HISS gives Y on Hf's site near the interface of monoclinic HfO2(001) on amorphous SiO2 (0.9 Å into the monoclinic HfO2 from interface 2, at a site bonded to 7 O) (remark: one site in one model; shallow levels aren't counted) a stable charge with the Fermi level at the VBM of monoclinic HfO2 of 1 e and a stable charge with the Fermi level at the CBM of monoclinic HfO2 of -1 e.